Within HSE06, Ir substituting for Ga in zinc-blende GaAs (F-43m) (1 in 16) is found to have a calculated energy of the lowest unoccupied state relative to the highest occupied state of 0.000 eV, a total magnetic moment per cell of 2 Bohr magnetons and a maximum local spin moment of 1.002 Bohr magnetons.
Within LAK, NaLiRa2Ag2As4 (C222) (remark: doubtful: it includes the strain energy of another functional's geometry) is found to have a ΔE_mix vs. I-4m2 LiRaAgAs2 and I-4m2 NaRaAgAs2 of 1.342 meV/atom.
The (100) face of tetragonal Cs2TeCl4Br2 (I4/mmm) (11.3 Å film) was studied in PBEsol, where its calculated direct gap E_g,dir equals 2.509 eV.
cubic MgTaRu2 (Fm-3m) was studied in PET-OMAD-S (machine-learned potential), where its formation energy per atom equals -0.32 eV per atom.
Zr substituting for Sn in chalcopyrite ZnSnAs2 (I-42d) (1 in 8) was studied in r2SCAN, where its substitution energy equals -0.73 eV.
Within r2SCAN, the (11-20) face of hexagonal V4GaGeC2 (P-6m2) (4.4 Å film) is found to have a work function φ of 3.92 eV.
Within MACE-MPA-0 (machine-learned potential), the (010) face of monoclinic SrY2Ni4Ga2 (C2/m) (6.1 Å film) is found to have a surface formation energy of 1.17 J/m².
monoclinic HfZrO3 (C2/m) was studied in MS-PBEl, where its mean density of states in a window of roughly ±0.4 eV centred on E_F equals 0.267 states/eV per atom.
The (001) face of orthorhombic Pt4Sn (Imma) (14.7 Å film) was studied in r2SCAN+SOC, where its mean density of states in a window of roughly ±0.2 eV centred on E_F equals 0.736 states/eV per atom.
The (100) face of tetragonal CaNiSb2 (P4/nmm) (8.6 Å film) was studied in PBEsol (remark: doubtful), where its mean density of states in a window of roughly ±0.2 eV centred on E_F equals 0.399 states/eV per atom.
Within PBEsol, the (11-20) face of hexagonal CsVCl3 (P6_3/mmc) (10.8 Å film) (remark: not the ground state) is found to have a valence band maximum below the vacuum level of 2.81 eV.
Within HSE06, the (100) face of tetragonal Zr2AuAg (I4/mmm) (4.2 Å film) is found to have a calculated band gap of 0.00 eV.
Within PBEsol, the (110) face of zinc-blende ZnPo (6.7 Å film) is found to have an electron affinity (EA) of 3.71 eV.
The (010) surface of TiMo (Pmmn) (8.9 Å film) was studied in PBEsol, where its mean density of states in a window of roughly ±0.2 eV centred on E_F equals 1.198 states/eV per atom.
Within HSE06, the (010) face of orthorhombic HfPdSb (Pnma) (8.7 Å film) (remark: doubtful: it includes the strain energy of another functional's geometry) is found to have a surface formation energy of 1.25 J/m².
tetragonal Ca4Cd3HgGe4 (I-42m) was studied in PET-OMat-S (machine-learned potential), where its formation energy per atom equals -0.42 eV per atom.